Computed values

1. YAu$_2$ (110) (I4/mmm, #139): r2SCAN meta-GGA work function 3.76 eV
2. Pt$_8$In (301) (I4/mmm, #139): r2SCAN meta-GGA work function 5.41 eV
3. Li$_6$PdZn$_2$ (02-21) (R-3m, #166): r2SCAN meta-GGA work function 2.86 eV
4. Th$_2$OsSn (10-1) (P2$_1$/m, #11): r2SCAN+rVV10 work function 3.03 eV
5. FeCoPd6 (P4/mmm), (112) surface: r2SCAN meta-GGA work function 4.88 eV
6. HgBiSb (110) (C2/m, #12): r2SCAN+rVV10 work function 4.18 eV
7. Y2OsGa3 (P63/mmc), (10-10) surface: r2SCAN meta-GGA work function 3.08 eV
8. Mn3Pt5 (Cmmm), (221) surface: r2SCAN meta-GGA work function 4.95 eV
9. LaAu (101) (Pnma, #62): r2SCAN meta-GGA work function 2.39 eV
10. ScFe$_3$B$_2$ (11-21) (P6/mmm, #191): r2SCAN meta-GGA work function 4.00 eV
11. Sc$_2$Ni$_2$Sn (111) (Cmmm, #65), no spin: r2SCAN meta-GGA work function 4.04 eV
12. Y$_3$GeN$_2$ (10-10) (P6$_3$/mmc, #194): r2SCAN+rVV10 work function 2.66 eV